[DFT-r2SCAN] cubic Ir [Fm-3m], free-standing (100) slab, 0.77 nm thick,, 4 atomic layers, with 6.7 F atoms/nm² adsorbed in an ordered layer on the top face, 300 K, current along [001] (remark: not checked against measurements): width-normalized ballistic conductance at ΔEF = -0.2 eV = 15.4 G₀/nm, width-normalized ballistic conductance at ΔEF = -0.1 eV = 15.5 G₀/nm, width-normalized ballistic conductance at ΔEF = +0.1 eV = 15.0 G₀/nm, width-normalized ballistic conductance at ΔEF = +0.2 eV = 13.4 G₀/nm
[DFT-r2SCAN] MoSi2 [I4/mmm], free-standing 1.81 nm thick (110) film, 8 atomic layers, with 5.6 O atoms/nm² adsorbed in an ordered layer on the top face, 300 K, current along [1-1-1] (remark: not checked against measurements): width-normalized ballistic conductance at ΔEF = -0.2 eV = 4.54 G₀/nm, width-normalized ballistic conductance at ΔEF = -0.1 eV = 4.18 G₀/nm, width-normalized ballistic conductance at ΔEF = +0.1 eV = 6.23 G₀/nm, width-normalized ballistic conductance at ΔEF = +0.2 eV = 6.54 G₀/nm
[PBEsol on rescaled r2SCAN geometries] cubic TiN [Fm-3m], free-standing (100) slab, 2.33 nm thick,, 11 atomic layers, 300 K, current along [001] (remark: not checked against measurements): width-normalized ballistic conductance at ΔEF = -0.2 eV = 31.6 G₀/nm, width-normalized ballistic conductance at ΔEF = -0.1 eV = 32.5 G₀/nm, width-normalized ballistic conductance at ΔEF = +0.1 eV = 33.9 G₀/nm, width-normalized ballistic conductance at ΔEF = +0.2 eV = 34.6 G₀/nm
[RPBE on rescaled r2SCAN geometries] cubic RuAl [Pm-3m], free-standing (100) slab, 1.94 nm thick,, 13 atomic layers, both faces Al-terminated, 300 K, current along [011] (remark: not checked against measurements): width-normalized ballistic conductance at ΔEF = -0.2 eV = 31.2 G₀/nm, width-normalized ballistic conductance at ΔEF = -0.1 eV = 28.4 G₀/nm, width-normalized ballistic conductance at ΔEF = +0.1 eV = 22.1 G₀/nm, width-normalized ballistic conductance at ΔEF = +0.2 eV = 18.2 G₀/nm
[PBEsol on rescaled r2SCAN geometries] cubic CoSi2 [Fm-3m], free-standing (111) slab, 1.23 nm thick,, 12 atomic layers, both faces Si-terminated and cut 0.77 Å above the next Co layer, with 8.2 H atoms/nm² adsorbed in an ordered layer on the top face, 300 K, current along [1-21] (remark: not checked against measurements): width-normalized ballistic conductance at ΔEF = -0.2 eV = 11.0 G₀/nm, width-normalized ballistic conductance at ΔEF = -0.1 eV = 11.7 G₀/nm, width-normalized ballistic conductance at ΔEF = +0.1 eV = 10.5 G₀/nm, width-normalized ballistic conductance at ΔEF = +0.2 eV = 9.93 G₀/nm
[PBEsol + non-self-consistent spin-orbit coupling on rescaled r2SCAN geometries] cubic W [Im-3m], free-standing (110) slab, 2.24 nm thick,, 10 atomic layers, 300 K, current along [1-1-1] (remark: not checked against measurements): width-normalized ballistic conductance at ΔEF = -0.2 eV = 26.6 G₀/nm, width-normalized ballistic conductance at ΔEF = -0.1 eV = 26.8 G₀/nm, width-normalized ballistic conductance at ΔEF = +0.1 eV = 29.2 G₀/nm, width-normalized ballistic conductance at ΔEF = +0.2 eV = 31.4 G₀/nm
[PBEsol on rescaled r2SCAN geometries] cubic Cu [Fm-3m], free-standing (111) slab, 1.86 nm thick,, 9 atomic layers, 300 K, current along [1-21] (remark: not checked against measurements): width-normalized ballistic conductance at ΔEF = -0.2 eV = 26.2 G₀/nm, width-normalized ballistic conductance at ΔEF = -0.1 eV = 26.3 G₀/nm, width-normalized ballistic conductance at ΔEF = +0.1 eV = 26.8 G₀/nm, width-normalized ballistic conductance at ΔEF = +0.2 eV = 27.1 G₀/nm
[DFT-PBEsol] cubic Pt [Fm-3m], free-standing (110) slab, 0.69 nm thick,, 5 atomic layers, 300 K, current along [001] (remark: not checked against measurements): width-normalized ballistic conductance at ΔEF = -0.2 eV = 14.0 G₀/nm, width-normalized ballistic conductance at ΔEF = -0.1 eV = 16.1 G₀/nm, width-normalized ballistic conductance at ΔEF = +0.1 eV = 14.2 G₀/nm, width-normalized ballistic conductance at ΔEF = +0.2 eV = 12.2 G₀/nm